Task: estimate the DFT-PBE result for TaMo₄ (space group Fmmm).
Answer: density of electronic states g(E) within roughly 0.2 eV on either side of the Fermi level 0.545 states/eV per atom

Task: estimate the MACE-MPA-0 (machine-learned potential) result for a neutral In-site vacancy in InGa₂AlO₆ (space group R3) (supercell size: 40 atoms, reference: pure elements).
Answer: defect formation energy 7.29 eV

Q: What does RPBE give for the (110) surface of Ta2O5 (space group Cmmm) (3.7 Å film)?
A: The calculated energy gap is 2.78 eV.
In the lab, Ta2O5 (phase not stated) shows a band gap of 4.0 eV (n-type).

Task: estimate the DFT-r2SCAN result for Zn-site Li in Cs₂MgZnF₆ (space group Fm3̄m) (1/4 substitution).
Answer: total magnetic moment per cell 1 μB and maximum site-projected spin moment 0.061 μB

Task: estimate the DFT-PBE result for a (111)-oriented surface of CoAl₃ (space group Pm3̄m) (thickness t = 10.9 Å).
Answer: E_vac − E_F 4.27 eV

Q: What does RPBE give for H4MnO2BrCl (space group Cm) (remark: doubtful)?
A: The effective mass of electrons is 2.19 m₀.

Q: What does SCAN give for CaF₂ (space group Fm3̄m) (remark: doubtful: it includes the strain energy of another functional's geometry)?
A: The ΔE_f is -4.23 eV per atom.
Experimentally, it has a formation enthalpy of -1215 kJ/mol (298.15 K).

Q: What does DFT-PBEsol give for a (0001) film of VSi2 (about 8 Å thick) (remark: doubtful)?
A: The E_vac − E_F is 4.22 eV.

Task: estimate the DFT-r2SCAN result for a (100)-oriented surface of rutile GeO₂ (thickness t = 17.7 Å).
Answer: electron affinity (EA) 5.97 eV

Task: estimate the DFT-PBE result for a (112̄0)-oriented surface of wurtzite AgBr (space group P6₃mc) (thickness t = 13.1 Å) (remark: doubtful: it includes the strain energy of another functional's geometry).
Answer: surface energy γ 0.08 J/m^2

Task: estimate the DFT-PBEsol result for the (110) surface of zinc-blende HfC (space group F-43m) (5.4 Å film) (remark: doubtful: it includes the strain energy of another functional's geometry).
Answer: surface energy γ 2.15 J/m^2
As measured, HfC (phase not stated) has a mean surface energy of 1.825 J/m² (1773 K, multiphase equilibrium).

Q: What does DFT-r2SCAN give for a (112̄0)-oriented surface of Sn₂SeTe (space group R3̄m) (thickness t = 4.3 Å)?
A: The surface energy γ is 0.15 J/m^2.

Task: estimate the DFT (LDA) result for AgInI₂ (space group I4/mcm).
Answer: hole conductivity effective mass (directional harmonic mean) 0.353 m₀

Q: What does BLYP give for a (001) film of Pb (about 7 Å thick, with Sb for the outermost Pb)?
A: The density of electronic states g(E) within roughly 0.2 eV on either side of the Fermi level is 0.704 states/eV per atom.

Q: What does SevenNet-0+D3(BJ) (machine-learned potential) give for KRbNiO₂ (space group Cmcm)?
A: The mean atomic volume is 21.1 A^3/atom.

Q: What does PBE0@PBE give for a sheet of ZnSnS2 (space group R3m) (1 layer) (remark: doubtful)?
A: The IP is 6.88 eV.